| compound | symmetry | method | computed onset above band gap [eV] | onset of direct absorption at 10 per μm [eV] | direct absorption at 589 nm [per μm] | efficiency of an ideal solar cell 0.5 μm thick by direct absorption [%] |
|---|---|---|---|---|---|---|
| InBiSr2O6 | P21/c | r²SCAN shifted to the HSE06 gap | 0.34 | 2.82 | 0.00 | 10.3 |
| SnAg2BaSe2S2 | C2 | r²SCAN+rVV10 shifted to the HSE06 gap | 1.27 | 2.89 | 0.44 | 8.4 |
| Ca2CeCl8 | C2/m | r²SCAN+rVV10 shifted to the HSE06 gap | 0.19 | 3.25 | 0.00 | 13.6 |
| PbCuCmSe3 | Cmcm | r²SCAN+rVV10 shifted to the HSE06 gap | 0.15 | 2.56 | 0.050 | 17.1 |
| Bi2Ca3Te6 | R-3m | r²SCAN shifted to the HSE06 gap+SOC | 0.00 | 1.13 | 31 | 6.3 |
| RhZnCuF6 | P42nm | r²SCAN shifted to the HSE06 gap | 0.09 | 1.43 | 42 | 30.1 |
| HgBa2S5 | Pnma | r²SCAN+rVV10 shifted to the HSE06 gap | 0.15 | 4.09 | 0.00 | 6.2 |
| La3NS3 | Pnma | r²SCAN shifted to the HSE06 gap | 0.63 | 3.34 | 0.00 | 6.7 |